DFT results

r2SCAN meta-GGA gives a (0001) slab of strontium bismuth oxide (SrBi2O6) (No. 162) (remark: perhaps lowered by a distortion) a specific surface energy of 1.49 J/m^2. r2SCAN meta-GGA gives a (10-11) slab of Y-Zr-Os compound YZrOs4 (No. 186) a specific surface energy of 2.56 J/m^2. r2SCAN meta-GGA predicts that the (100) surface of ScNi2 (Fd-3m) (no spin) has a specific surface energy of 2.04 J/m^2. r2SCAN meta-GGA gives a (110) slab of gallium fluoride (GaF3) (No. 221) (remark: may be polar) a specific surface energy of 2.57 J/m^2. r2SCAN meta-GGA gives a (10-17) slab of cobalt aluminum oxide (Co3AlO6) (No. 146) (without spin polarization) (remark: may be polar) a specific surface energy of 2.46 J/m^2. r2SCAN meta-GGA gives a (01-13) slab of platinum gallium silicide (Pt3Ga2Si4) (No. 164) a specific surface energy of 1.19 J/m^2. r2SCAN meta-GGA predicts that a (01-11) slab of hafnium arsenide (Hf5As4) (No. 164) has a specific surface energy of 1.21 J/m^2. r2SCAN+rVV10 predicts that a (130) slab of strontium copper indium sulfide (SrCuInS3) (No. 63) has a specific surface energy of 0.59 J/m^2. r2SCAN meta-GGA gives a (01-12) slab of scandium tantalum nitride (ScTa3N4) (No. 164) a specific surface energy of 1.81 J/m^2. r2SCAN meta-GGA gives the Hf9N4S8(0001) surface (No. 164) a specific surface energy of 0.80 J/m^2. GGA-PBEsol gives the rock-salt ThGe(100) surface a specific surface energy of 1.01 J/m^2. r2SCAN+rVV10 predicts that the Sb(N3)3(1-10) surface (No. 2) has a specific surface energy of 0.18 J/m^2. r2SCAN+rVV10 predicts that the ordered Cs2Mg1.5Cd1.5Te4(112) surface (No. 23) has a specific surface energy of 0.40 J/m^2. r2SCAN meta-GGA predicts that a (100) slab of hafnium tungsten nitride (HfW2N4) (No. 58) has a specific surface energy of 2.32 J/m^2. r2SCAN meta-GGA predicts that a (101) slab of lead gadolinium zirconium oxide (PbGd2ZrO7) (No. 74) (remark: may be polar) has a specific surface energy of 1.03 J/m^2. r2SCAN meta-GGA gives the (210) surface of MgRh3Ge2 (Pnma) a specific surface energy of 1.30 J/m^2. r2SCAN+rVV10 predicts that a (112) slab of cesium thallium fluoride (CsTl3F4) (No. 129) has a specific surface energy of 0.21 J/m^2. r2SCAN meta-GGA predicts that the Be4GeAs4(221) surface (No. 215) (remark: perhaps lowered by a distortion) has a specific surface energy of 0.59 J/m^2. r2SCAN meta-GGA predicts that the (111) surface of LiTl11Pa4F32 (Cm) has a specific surface energy of 0.19 J/m^2. r2SCAN+rVV10 gives the (301) surface of K3BiTe3 (P213) (remark: perhaps lowered by a distortion) a specific surface energy of 0.33 J/m^2. r2SCAN meta-GGA predicts that a (103) slab of lanthanum oxide (La2O) (No. 123) has a specific surface energy of 0.84 J/m^2. r2SCAN meta-GGA gives the Li2Ta5Ru3Ir3Al2Sn3(10-1) surface (No. 5) (remark: may be polar) a specific surface energy of 2.32 J/m^2. r2SCAN meta-GGA gives a (10-11) slab of Er-Sc-Ni compound ErScNi (No. 189) (without spin polarization) a specific surface energy of 1.34 J/m^2. r2SCAN meta-GGA predicts that a (100) slab of Y-Fe-Pt compound YFe4Pt2 (No. 136) has a specific surface energy of 1.93 J/m^2. r2SCAN meta-GGA predicts that the Zr3GeO8(105) surface (No. 121) has a specific surface energy of 1.57 J/m^2. r2SCAN meta-GGA gives a (11-21) slab of Zr-Pb compound ZrPb2 (No. 180) a specific surface energy of 0.86 J/m^2. r2SCAN+rVV10 gives a (100) slab of potassium silver tin telluride (KAgSnTe2) (No. 62) a specific surface energy of 0.31 J/m^2. GGA-PBEsol gives the B2 RuSi(100) surface a specific surface energy of 2.21 J/m^2. r2SCAN meta-GGA predicts that the weberite-type Ag2Te2O7(001) surface has a specific surface energy of 0.82 J/m^2. r2SCAN meta-GGA predicts that the ordered Hf0.8Ti0.2N(10-17) surface (No. 166) has a specific surface energy of 1.78 J/m^2. r2SCAN+rVV10 predicts that the BiIn2O2F5(101) surface (No. 62) has a specific surface energy of 1.00 J/m^2. r2SCAN meta-GGA predicts that the TlPbSbO6(0001) surface (No. 149) (another termination) has a specific surface energy of 1.24 J/m^2.